monoclinic Ta₅Pt(1 0 0) slab [C2/m, #12], 9.6 Å film
functional: EAM (force field)
E_surf: 2.5 J/m^2

monoclinic potassium carbodiimide(1 0 0) slab [C2/m, #12], 10.9 Å film
functional: r²SCAN+D3(BJ)
E_surf: 0.7 J/m^2

tetragonal VPt₈(1 1 0) slab [I4/mmm, #139], 11.7 Å film
functional: DFT (PBEsol)
E_surf: 2.1 J/m^2

cubic titanium trialuminide(1 1 1) slab, 4.6 Å film
functional: DFT (r2SCAN)
E_surf: 1.4 J/m^2

InNiO3 [R3c], (11-20) surface, 5.2 Å film
functional: HISS
remark: doubtful: it includes the strain energy of another functional's geometry
E_surf: 0.9 J/m^2

W8Ru [I4/mmm], (100) surface, 9.4 Å film
functional: DFT (PBEsol)
E_surf: 4.2 J/m^2

tetragonal Ni₄AgAl₅(1 1 0) slab [P4/mmm, #123], 4.1 Å film
functional: DFT (r2SCAN)
E_surf: 1.6 J/m^2

rhombohedral AgCu(112̄0) slab [R3̄m, #166], 5.5 Å film
functional: DFT (PBEsol)
E_surf: 1.3 J/m^2

monoclinic CuGeSiP₃(0 1 0) slab [Cm, #8], 5.6 Å film
functional: hybrid DFT (HSE06)
remark: doubtful: it includes the strain energy of another functional's geometry
E_surf: 0.9 J/m^2

tetragonal vanadium monophosphide(1 1 0) slab [I4₁md, #109], 13.3 Å film
functional: DFT (PBEsol)
E_surf: 2.5 J/m^2

tetragonal ZrCoGe(1 0 0) slab [P4/nmm, #129], 7.6 Å film
functional: DFT (PBEsol)
E_surf: 2.2 J/m^2

tetragonal Ti₂FeIr(1 1 0) slab [P4/mmm, #123], 4.2 Å film
functional: PET-OMat-S (machine-learned potential)
E_surf: 2.1 J/m^2

rhombohedral Co₃Zn(112̄0) slab [R3̄m, #166], 6.3 Å film
functional: DFT (r2SCAN)
E_surf: 2.2 J/m^2

orthorhombic Zn₂TaN₃(1 0 0) slab [Cmc2₁, #36], 4.9 Å film
functional: hybrid DFT (HSE06)
E_surf: 1.1 J/m^2

tetragonal Sc₄RhPd₃(1 1 0) slab [P4/mmm, #123], 11.3 Å film
functional: hybrid DFT (HSE06)
remark: doubtful: it includes the strain energy of another functional's geometry
E_surf: 1.3 J/m^2

vacancy-ordered double perovskite cesium hexachlorotellurate(1 1 1) slab [Fm3̄m, #225], 12.0 Å film
functional: DFT (PBEsol)
E_surf: 0.1 J/m^2

cubic Fr₂WBr₆(1 1 1) slab [Fm3̄m, #225], 12.3 Å film
functional: r²SCAN+rVV10
E_surf: 0.2 J/m^2

trigonal BeCdHgS₃(112̄0) slab [P3m1, #156], 7.8 Å film
functional: DFT (PBEsol)
E_surf: 0.2 J/m^2

Ru3Ir2NiAl2 [P4/mmm], (110) surface, 5.8 Å film
functional: DFT (PBEsol)
E_surf: 2.9 J/m^2

tetragonal CoCuSn₄(1 0 1) slab [P4/mmm, #123], 7.2 Å film
functional: DFT (PBEsol)
E_surf: 0.7 J/m^2

tetragonal Cu₈Si(1 0 0) slab [I4/mmm, #139], 15.0 Å film
functional: HSE12
remark: doubtful: it includes the strain energy of another functional's geometry
E_surf: 1.5 J/m^2

cubic MgNbRuAl(1 1 0) slab [F4̄3m, #216], 4.4 Å film
functional: WC
remark: doubtful: it includes the strain energy of another functional's geometry
E_surf: 1.9 J/m^2

IrCo [P-3m1], (10-10) surface, 9.2 Å film
functional: TM
remark: doubtful: it includes the strain energy of another functional's geometry
E_surf: 2.9 J/m^2

PdAgF4 [C2/m], (100) surface, 10.7 Å film
functional: DFT (PBEsol)
E_surf: 0.2 J/m^2

CaPuO4 [R-3m], (11-20) surface, 3.8 Å film
functional: PBEsol+U+SOC
remark: doubtful: it includes the strain energy of another functional's geometry
E_surf: 0.7 J/m^2

PtAs [P63/mmc], (10-10) surface, 10.1 Å film
functional: HISS
remark: doubtful: it includes the strain energy of another functional's geometry
E_surf: 0.6 J/m^2

CoNiInSb [P21], (100) surface, 14.6 Å film
functional: DFT (r2SCAN)
E_surf: 0.6 J/m^2

TaTi2Si3 [P2/m], (100) surface, 5.6 Å film
functional: DFT (r2SCAN)
E_surf: 1.8 J/m^2

orthorhombic La₂YRhPd₂Sn₃(0 1 0) slab [Amm2, #38], 6.5 Å film
functional: HISS
remark: doubtful: it includes the strain energy of another functional's geometry
E_surf: 1.2 J/m^2

tetragonal Sr₂Ag₂In(1 0 0) slab [P4/mbm, #127], 8.1 Å film
functional: hybrid DFT (HSE06)
remark: doubtful: it includes the strain energy of another functional's geometry
E_surf: 0.6 J/m^2

monoclinic RbLiCdS₂(0 1 0) slab [C2/m, #12], 4.2 Å film
functional: HISS
remark: doubtful: it includes the strain energy of another functional's geometry
E_surf: 0.4 J/m^2

tetragonal Ta₅Mo₄Pt(1 1 0) slab [P4/mmm, #123], 6.8 Å film
functional: hybrid DFT (HSE06)
remark: doubtful: it includes the strain energy of another functional's geometry
E_surf: 2.9 J/m^2